Task: estimate the HSE06-D3(BJ)//r2SCAN+rVV10 result for the reaction O-H* + AlMe3 → O-AlMe2* + CH4 (AlMe3 = trimethylaluminium) on amorphous SiO2 with 4.1 OH/nm² (A = 1.45 nm² per cell) (remark: not checked against measurements; one patch of a glass that a learned potential made; the slab has a lower form).
Answer: reaction energy (from the separated reactants to the adsorbed products) -2.68 eV, reaction energy (from the separated reactants to the separated products) -2.44 eV and desorption energy of the gaseous product 0.24 eV

Task: estimate the RPBE on rescaled r2SCAN geometries result for the Cl-P pair (Cl on Cu's site and P on Cu's site) in Cu [Fm-3m] (supercell with 108 lattice sites) (remark: the same calculation in r2SCAN missed its lab check on indium's pairs in Cu and Ag; the two sharing one site, which wasn't tried, may be lower).
Answer: binding energy (of the most stable configuration found, positive if they attract) 0.185 eV